LaRuGa3 (space group Pm-3m); DFT-r2SCAN; Re(ε) at 633 nm: 9.0; dielectric loss factor ε″ at 633 nm wavelength: 14
Ca2 O9 Sr1 Te3 (space group P21); DFT-r2SCAN; elastic stiffness C46: -2.2 GPa
Co1 N2 Se2 (space group C2/m); r2SCAN+rVV10; calculated VBM–CBM gap: 0.0 eV
Sc3RuGa3Si2 (scandium ruthenium gallium silicide) (space group P-62m); DFT-r2SCAN; product of resistivity and electron mean free path along the least favourable axis: 40.4 ×10⁻¹⁶ Ω m²